crystal  symmetry  system  functional  remark  result
Ti4V9  R-3m  neutral V vacancy (14-fold site), 52-atom cell, Ti-rich  MACE-MPA-0 (machine-learned potential)  doubtful  formation energy 2.1 eV
Co2AlGe  Fm-3m  neutral Al-on-Co antisite, 32-atom cell  PBEsol+DMFT  -  largest lasting moment of a d shell in the paramagnet 0.338 μB; largest instantaneous moment of a d shell 1.339 μB
monoclinic Ag1 In1 Mg2 Se4  No. 8  -  HSE06  -  electron effective mass 0.16 electron masses
BaLaCuO4  I4mm  neutral Cu vacancy, 35-atom cell, from the pure elements  SOGGA  doubtful: it includes the strain energy of another functional's geometry  formation energy 3.0 eV
InGa2P3  Pm  As substituting for P (site 6 of 6), 1 in 12  PBEsol  -  substitution energy 0.2 eV
orthorhombic Sn1 V5  No. 65  (100) face, slab thickness = 8.7 Å  PBEsol  -  surface energy 2.3 J/m²
D019 Fe<sub>3</sub>Ge  -  (10-11) face, slab thickness = 6.0 Å  PBEsol  -  work function 4.3 eV
monoclinic As3 Ba1  No. 14  (001) face, slab thickness = 8.5 Å  HSE06  -  calculated band gap 0.7 eV
trigonal Ge2 Ir2 La1 Mg1  No. 164  Ca incorporated on the La sublattice, 1 in every 6 substituted  r2SCAN  -  lattice constant a 4.312 Å; lattice constant c 6.988 Å; mean distance from the doped site to its 14 nearest neighbours 3.351 Å; change in volume per atom -0.502 %
orthorhombic Na1 Si6  No. 63  -  PBEsol  -  density of states within about 0.4 eV of the Fermi level 0.233 states/eV per atom
tetragonal As2 Ba1 Ir1 Ru1  No. 119  (100) face, slab thickness = 6.1 Å  PBEsol  -  surface energy 1.4 J/m²
α-Zn3P2  P42/nmc  Bi substituting for Zn (site 3 of 3), 1 in 24  HSE06  doubtful: it includes the strain energy of another functional's geometry  substitution energy 2.4 eV
hexagonal Sr1 Zn5  No. 191  Pd incorporated on the Zn sublattice (6-fold site), 1 in every 30 substituted  r2SCAN  -  lattice constant a 5.488 Å; lattice constant c 4.196 Å; mean distance from the doped site to its 6 nearest neighbours 2.628 Å; change in volume per atom 0.258 %
orthorhombic Ge1 Ir1 Sr2  No. 38  -  HSE06  doubtful: it includes the strain energy of another functional's geometry  formation energy -0.5 eV per atom
orthorhombic Al3 Ga2 In1 Rb4  No. 44  -  r2SCAN  doubtful: the gap is so narrow that the bands may be inverted  electron effective mass 0.21 electron masses
tetragonal Cu2 Rb2 S4 Ti1  No. 132  Hf incorporated on the Ti sublattice, 1 in every 4 substituted  PBEsol  -  substitution energy 0.1 eV
orthorhombic Al1 Ga1 N1 P1  No. 26  (110) face, slab thickness = 6.1 Å  HSE06  -  mean distance to the nearest neighbour 1.943 Å; distance between the film's outermost nuclei 5.597 Å; shortest distance between two atoms 1.796 Å
triclinic Ag8 In2 Sn1  No. 2  -  HSEsol  -  density of states within about 0.4 eV of the Fermi level 0.237 states/eV per atom
CsRb4F5  C2/m  (010) surface, 8.0 Å film  optPBE-vdW  doubtful: it includes the strain energy of another functional's geometry  surface energy 0.4 J/m²
tetragonal Ag1 Al1 Si1 Te4  No. 82  -  PBEsol  -  bulk modulus 34 GPa
Sr2MgAu3Al4  P-4m2  -  mBEEF  -  density of states within about 0.4 eV of the Fermi level 0.475 states/eV per atom
orthorhombic ordered PbSe<sub>0.75</sub>Te<sub>0.25</sub>  No. 65  neutral Se-on-Pb antisite (next to 4 Se and 2 Te), 32-atom supercell, referenced to the pure elements  PET-MAD-S 1.6 (machine-learned potential)  -  formation energy 2.1 eV
monoclinic Ag2 Ba2 Cu2 S3 Se1  No. 8  -  MACE-MPA-0 (machine-learned potential)  doubtful: the cell and its end members may not have kept one structure  energy of mixing from BaAgCuSe2 and BaAgCuS2 in the Cmme structure 0.999 meV/atom
D022 niobium trialuminide  -  Sn incorporated on the Al sublattice (site 2 of 2), 1 in every 27 substituted  r2SCAN  -  lattice constant a 3.847 Å; lattice constant c 8.594 Å; mean distance from the doped site to its 12 nearest neighbours 2.887 Å; change in volume per atom 1.169 %